Calculated properties

* Cu3(SeO3)2F2 (C2/m, monoclinic): r2SCAN+rVV10 shifted to the HSE06 gap absorption threshold for vertical transitions at α = 1 μm⁻¹ 3.73 eV, calculated onset energy in excess of the band gap Eg 0.01 eV, absorption threshold for vertical transitions at α = 10 μm⁻¹ 3.77 eV, absorption coefficient at 589 nm from direct transitions 0.00 per μm, ideal solar conversion efficiency of a 0.5 micron thick PV cell without phonon-assisted absorption 0.5 %
* LiSrVF6 (P-31c, trigonal): r2SCAN+U shifted to the HSE06 gap absorption threshold for vertical transitions at α = 1 μm⁻¹ 7.38 eV, calculated onset energy in excess of the band gap Eg 3.66 eV, absorption threshold for vertical transitions at α = 10 μm⁻¹ 7.68 eV, absorption coefficient at 589 nm from direct transitions 0.00 per μm, ideal solar conversion efficiency of a 0.5 micron thick PV cell without phonon-assisted absorption 0.1 %
* In3TeCl7 (Cm): r2SCAN+rVV10 shifted to the HSE06 gap absorption threshold for vertical transitions at α = 1 μm⁻¹ 3.20 eV, calculated onset energy in excess of the band gap Eg 0.15 eV, absorption threshold for vertical transitions at α = 10 μm⁻¹ 3.47 eV, absorption coefficient at 589 nm from direct transitions 0.00 per μm, ideal solar conversion efficiency of a 0.5 micron thick PV cell without phonon-assisted absorption 3.1 %
* NaLiAl4Si2O10(OH)2 (C2, monoclinic): r2SCAN shifted to the HSE06 gap absorption threshold for vertical transitions at α = 1 μm⁻¹ 7.55 eV, calculated onset energy in excess of the band gap Eg 0.31 eV, absorption threshold for vertical transitions at α = 10 μm⁻¹ 8.44 eV, absorption coefficient at 589 nm from direct transitions 0.00 per μm, ideal solar conversion efficiency of a 0.5 micron thick PV cell without phonon-assisted absorption 0.0 %
* MgGa2Cl8 (C2/c, monoclinic): r2SCAN+rVV10 shifted to the HSE06 gap absorption threshold for vertical transitions at α = 1 μm⁻¹ 5.66 eV, calculated onset energy in excess of the band gap Eg 0.06 eV, absorption threshold for vertical transitions at α = 10 μm⁻¹ 6.36 eV, absorption coefficient at 589 nm from direct transitions 0.00 per μm, ideal solar conversion efficiency of a 0.5 micron thick PV cell without phonon-assisted absorption 0.0 %
* Li3Mg2OsO6 (C2/m, monoclinic): r2SCAN shifted to the HSE06 gap absorption threshold for vertical transitions at α = 1 μm⁻¹ 2.93 eV, calculated onset energy in excess of the band gap Eg 0.17 eV, absorption threshold for vertical transitions at α = 10 μm⁻¹ 3.14 eV, absorption coefficient at 589 nm from direct transitions 0.00 per μm, ideal solar conversion efficiency of a 0.5 micron thick PV cell without phonon-assisted absorption 4.3 %
* SrCaPb2Br8 (P2/m, monoclinic): r2SCAN shifted to the HSE06 gap + spin-orbit coupling absorption threshold for vertical transitions at α = 1 μm⁻¹ 3.62 eV, calculated onset energy in excess of the band gap Eg 0.30 eV, absorption threshold for vertical transitions at α = 10 μm⁻¹ 3.82 eV, absorption coefficient at 589 nm from direct transitions 0.00 per μm, ideal solar conversion efficiency of a 0.5 micron thick PV cell without phonon-assisted absorption 0.8 %
* K4ZrO4 (P-1, triclinic): r2SCAN shifted to the HSE06 gap absorption threshold for vertical transitions at α = 1 μm⁻¹ 4.85 eV, calculated onset energy in excess of the band gap Eg 0.44 eV, absorption threshold for vertical transitions at α = 10 μm⁻¹ 5.89 eV, absorption coefficient at 589 nm from direct transitions 0.00 per μm, ideal solar conversion efficiency of a 0.5 micron thick PV cell without phonon-assisted absorption 0.0 %
* X1-Lu2SiO5: r2SCAN shifted to the HSE06 gap absorption threshold for vertical transitions at α = 1 μm⁻¹ 6.69 eV, calculated onset energy in excess of the band gap Eg 0.35 eV, absorption threshold for vertical transitions at α = 10 μm⁻¹ 7.52 eV, absorption coefficient at 589 nm from direct transitions 0.00 per μm, ideal solar conversion efficiency of a 0.5 micron thick PV cell without phonon-assisted absorption 0.0 %
* C5H6ClN3O (Pnma, orthorhombic): r2SCAN+rVV10 shifted to the HSE06 gap absorption threshold for vertical transitions at α = 1 μm⁻¹ 5.39 eV, calculated onset energy in excess of the band gap Eg 0.17 eV, absorption threshold for vertical transitions at α = 10 μm⁻¹ 5.74 eV, absorption coefficient at 589 nm from direct transitions 0.00 per μm, ideal solar conversion efficiency of a 0.5 micron thick PV cell without phonon-assisted absorption 0.0 %
* Na2CaVCl6 (R3, rhombohedral): r2SCAN+U shifted to the HSE06 gap absorption threshold for vertical transitions at α = 1 μm⁻¹ 4.51 eV, calculated onset energy in excess of the band gap Eg 0.10 eV, absorption threshold for vertical transitions at α = 10 μm⁻¹ 6.84 eV, absorption coefficient at 589 nm from direct transitions 0.00 per μm, ideal solar conversion efficiency of a 0.5 micron thick PV cell without phonon-assisted absorption 0.0 %
* K3Tl2AgCl6 (C2/m, monoclinic): r2SCAN+rVV10 shifted to the HSE06 gap absorption threshold for vertical transitions at α = 1 μm⁻¹ 4.80 eV, calculated onset energy in excess of the band gap Eg 0.13 eV, absorption threshold for vertical transitions at α = 10 μm⁻¹ 5.28 eV, absorption coefficient at 589 nm from direct transitions 0.00 per μm, ideal solar conversion efficiency of a 0.5 micron thick PV cell without phonon-assisted absorption 0.0 %
* FrReF8 (P4/nmm, tetragonal): r2SCAN shifted to the HSE06 gap + spin-orbit coupling absorption threshold for vertical transitions at α = 1 μm⁻¹ 4.07 eV, calculated onset energy in excess of the band gap Eg 0.41 eV, absorption threshold for vertical transitions at α = 10 μm⁻¹ 4.80 eV, absorption coefficient at 589 nm from direct transitions 0.00 per μm, ideal solar conversion efficiency of a 0.5 micron thick PV cell without phonon-assisted absorption 0.1 %
* C13H15ClN4O3 (P1, triclinic): r2SCAN+rVV10 shifted to the HSE06 gap absorption threshold for vertical transitions at α = 1 μm⁻¹ 4.62 eV, calculated onset energy in excess of the band gap Eg 0.05 eV, absorption threshold for vertical transitions at α = 10 μm⁻¹ 4.95 eV, absorption coefficient at 589 nm from direct transitions 0.00 per μm, ideal solar conversion efficiency of a 0.5 micron thick PV cell without phonon-assisted absorption 0.0 %
* C12H22Cl2CoN2O12 (P-1): r2SCAN+U+rVV10 shifted to the HSE06 gap absorption threshold for vertical transitions at α = 1 μm⁻¹ 3.90 eV, calculated onset energy in excess of the band gap Eg 0.02 eV, absorption threshold for vertical transitions at α = 10 μm⁻¹ 4.76 eV, absorption coefficient at 589 nm from direct transitions 0.00 per μm, ideal solar conversion efficiency of a 0.5 micron thick PV cell without phonon-assisted absorption 0.1 %
* Rb2CeP2S7 (C2, monoclinic): r2SCAN+rVV10 shifted to the HSE06 gap absorption threshold for vertical transitions at α = 1 μm⁻¹ 3.97 eV, calculated onset energy in excess of the band gap Eg 0.70 eV, absorption threshold for vertical transitions at α = 10 μm⁻¹ 5.47 eV, absorption coefficient at 589 nm from direct transitions 0.00 per μm, ideal solar conversion efficiency of a 0.5 micron thick PV cell without phonon-assisted absorption 0.5 %
* PbY2NpO8 (Cmmm, orthorhombic): r2SCAN shifted to the HSE06 gap absorption threshold for vertical transitions at α = 1 μm⁻¹ 3.96 eV, calculated onset energy in excess of the band gap Eg 0.99 eV, absorption threshold for vertical transitions at α = 10 μm⁻¹ 4.55 eV, absorption coefficient at 589 nm from direct transitions 0.00 per μm, ideal solar conversion efficiency of a 0.5 micron thick PV cell without phonon-assisted absorption 0.2 %
* CsTmMo2O8 (P-3m1, trigonal): r2SCAN shifted to the HSE06 gap (remark: 4f levels left out) absorption threshold for vertical transitions at α = 1 μm⁻¹ 5.67 eV, calculated onset energy in excess of the band gap Eg 0.11 eV, absorption threshold for vertical transitions at α = 10 μm⁻¹ 5.81 eV, absorption coefficient at 589 nm from direct transitions 0.00 per μm, ideal solar conversion efficiency of a 0.5 micron thick PV cell without phonon-assisted absorption 0.0 %
* K2NaLaBr6 (P21/c, monoclinic): r2SCAN+rVV10 shifted to the HSE06 gap absorption threshold for vertical transitions at α = 1 μm⁻¹ 5.85 eV, calculated onset energy in excess of the band gap Eg 0.08 eV, absorption threshold for vertical transitions at α = 10 μm⁻¹ 5.93 eV, absorption coefficient at 589 nm from direct transitions 0.00 per μm, ideal solar conversion efficiency of a 0.5 micron thick PV cell without phonon-assisted absorption 0.0 %
* CaBiO(CO3)F (Pcca, orthorhombic): r2SCAN shifted to the HSE06 gap + spin-orbit coupling absorption threshold for vertical transitions at α = 1 μm⁻¹ 4.26 eV, calculated onset energy in excess of the band gap Eg 0.64 eV, absorption threshold for vertical transitions at α = 10 μm⁻¹ 5.19 eV, absorption coefficient at 589 nm from direct transitions 0.00 per μm, ideal solar conversion efficiency of a 0.5 micron thick PV cell without phonon-assisted absorption 0.1 %
* YScCr2O6 (R3, rhombohedral): r2SCAN+U shifted to the HSE06 gap absorption threshold for vertical transitions at α = 1 μm⁻¹ 4.71 eV, calculated onset energy in excess of the band gap Eg 0.10 eV, absorption threshold for vertical transitions at α = 10 μm⁻¹ 5.11 eV, absorption coefficient at 589 nm from direct transitions 0.00 per μm, ideal solar conversion efficiency of a 0.5 micron thick PV cell without phonon-assisted absorption 0.0 %
* RbMgMnCl5 (C2/c, monoclinic): r2SCAN+U+rVV10 shifted to the HSE06 gap absorption threshold for vertical transitions at α = 1 μm⁻¹ 5.91 eV, calculated onset energy in excess of the band gap Eg 0.19 eV, absorption threshold for vertical transitions at α = 10 μm⁻¹ 6.55 eV, absorption coefficient at 589 nm from direct transitions 0.00 per μm, ideal solar conversion efficiency of a 0.5 micron thick PV cell without phonon-assisted absorption 0.0 %
* Cs3Pm2DySe6 (C2/m, monoclinic): r2SCAN+rVV10 shifted to the HSE06 gap (remark: 4f levels left out) absorption threshold for vertical transitions at α = 1 μm⁻¹ 3.18 eV, calculated onset energy in excess of the band gap Eg 0.63 eV, absorption threshold for vertical transitions at α = 10 μm⁻¹ 3.29 eV, absorption coefficient at 589 nm from direct transitions 0.00 per μm, ideal solar conversion efficiency of a 0.5 micron thick PV cell without phonon-assisted absorption 2.4 %
* CaCdCl4 (P2/m): r2SCAN+rVV10 shifted to the HSE06 gap absorption threshold for vertical transitions at α = 1 μm⁻¹ 5.36 eV, calculated onset energy in excess of the band gap Eg 0.10 eV, absorption threshold for vertical transitions at α = 10 μm⁻¹ 6.15 eV, absorption coefficient at 589 nm from direct transitions 0.00 per μm, ideal solar conversion efficiency of a 0.5 micron thick PV cell without phonon-assisted absorption 0.0 %
* Cs3Au2O4 (C2): r2SCAN shifted to the HSE06 gap absorption threshold for vertical transitions at α = 1 μm⁻¹ 2.96 eV, calculated onset energy in excess of the band gap Eg 0.07 eV, absorption threshold for vertical transitions at α = 10 μm⁻¹ 4.21 eV, absorption coefficient at 589 nm from direct transitions 0.00 per μm, ideal solar conversion efficiency of a 0.5 micron thick PV cell without phonon-assisted absorption 4.0 %
* Bi6MgO8(SO4)2 (C2, monoclinic): r2SCAN shifted to the HSE06 gap + spin-orbit coupling absorption threshold for vertical transitions at α = 1 μm⁻¹ 4.03 eV, calculated onset energy in excess of the band gap Eg 0.05 eV, absorption threshold for vertical transitions at α = 10 μm⁻¹ 4.60 eV, absorption coefficient at 589 nm from direct transitions 0.00 per μm, ideal solar conversion efficiency of a 0.5 micron thick PV cell without phonon-assisted absorption 0.0 %
* K2Cm2Ti3O10 (I4/mmm, tetragonal): r2SCAN shifted to the HSE06 gap absorption threshold for vertical transitions at α = 1 μm⁻¹ 4.02 eV, calculated onset energy in excess of the band gap Eg 0.56 eV, absorption threshold for vertical transitions at α = 10 μm⁻¹ 4.77 eV, absorption coefficient at 589 nm from direct transitions 0.00 per μm, ideal solar conversion efficiency of a 0.5 micron thick PV cell without phonon-assisted absorption 0.3 %
* Nd2(HPO3)3·H2O (P21/c): r2SCAN shifted to the HSE06 gap (remark: 4f levels left out) absorption threshold for vertical transitions at α = 1 μm⁻¹ 7.53 eV, calculated onset energy in excess of the band gap Eg 0.05 eV, absorption threshold for vertical transitions at α = 10 μm⁻¹ 7.96 eV, absorption coefficient at 589 nm from direct transitions 0.00 per μm, ideal solar conversion efficiency of a 0.5 micron thick PV cell without phonon-assisted absorption 0.0 %
* HoErAc2O6 (P21/c): r2SCAN shifted to the HSE06 gap (remark: 4f levels left out) absorption threshold for vertical transitions at α = 1 μm⁻¹ 6.01 eV, calculated onset energy in excess of the band gap Eg 0.17 eV, absorption threshold for vertical transitions at α = 10 μm⁻¹ 6.63 eV, absorption coefficient at 589 nm from direct transitions 0.00 per μm, ideal solar conversion efficiency of a 0.5 micron thick PV cell without phonon-assisted absorption 0.0 %
* Ba2SrI6 (P-62m): r2SCAN shifted to the HSE06 gap + spin-orbit coupling absorption threshold for vertical transitions at α = 1 μm⁻¹ 4.33 eV, calculated onset energy in excess of the band gap Eg 0.96 eV, absorption threshold for vertical transitions at α = 10 μm⁻¹ 4.99 eV, absorption coefficient at 589 nm from direct transitions 0.00 per μm, ideal solar conversion efficiency of a 0.5 micron thick PV cell without phonon-assisted absorption 0.3 %
* Sr2HgO2Br2 (C2/m, monoclinic): r2SCAN shifted to the HSE06 gap absorption threshold for vertical transitions at α = 1 μm⁻¹ 4.93 eV, calculated onset energy in excess of the band gap Eg 0.34 eV, absorption threshold for vertical transitions at α = 10 μm⁻¹ 5.39 eV, absorption coefficient at 589 nm from direct transitions 0.00 per μm, ideal solar conversion efficiency of a 0.5 micron thick PV cell without phonon-assisted absorption 0.0 %
* Rb3Ho(PO4)2 (P-3m1, trigonal): r2SCAN shifted to the HSE06 gap (remark: 4f levels left out) absorption threshold for vertical transitions at α = 1 μm⁻¹ 7.29 eV, calculated onset energy in excess of the band gap Eg 0.76 eV, absorption threshold for vertical transitions at α = 10 μm⁻¹ 7.73 eV, absorption coefficient at 589 nm from direct transitions 0.00 per μm, ideal solar conversion efficiency of a 0.5 micron thick PV cell without phonon-assisted absorption 0.0 %